First-principles data

Within HSE06, VNb3O8 in Cmmm (+2.4% uniaxial strain along [001]) is found to have a net spin moment of 0.3 μ_B/atom.
Within PBE+U, Rb4Mg3MnF12 in R-3m is found to have a net spin moment of 0.2 μ_B/atom.
FeAu2ScO4 in C2/m (+0.5% biaxial strain in the (001) plane) was studied in PBE, where its net spin moment equals 0.0 μ_B/atom.
BiPbMnBa in Imm2 was studied in PBE, where its net spin moment equals 0.0 μ_B/atom.
spinel Cr2ZnO4 (+2.4% biaxial strain in the (001) plane, other dimensions held) was studied in LDA+U (remark: not the ground state), where its net spin moment equals 0.9 μ_B/atom.
Within PBEsol, NiFeB in Ima2 is found to have a net spin moment of 0.7 μ_B/atom.
Experimentally, Co5La (P6/mmm) has a saturation moment per atom of 1.18 μB (CaCu5 type). CaCu5-type Co5La was studied in vdW-DF-C09, where its net spin moment equals 1.1 μ_B/atom.
VCoN2 in R-3m was studied in PBEsol, where its net spin moment equals 0.4 μ_B/atom.
Ru2CeSi2 in I4/mmm (-3% biaxial strain in the (100) plane) was studied in PBEsol, where its net spin moment equals 0.0 μ_B/atom.
Zn2MnLa in P4/mmm was studied in LDA (VWN), where its net spin moment equals 0.8 μ_B/atom.
V2O5 in I4/mmm (on the lattice of Ta2O5) was studied in revPBE, where its net spin moment equals 0.0 μ_B/atom.
FeCu2AgF7 in C2/c was studied in PBE+U, where its net spin moment equals 0.0 μ_B/atom.